First-principles data

one V atom on free-standing monolayer 1T-PtS2 with one S vacancy in the upper face, at the transition state for passing through
functional: r2SCAN+rVV10
deformation energy, E_def, of the 2D sheet: 2.64 eV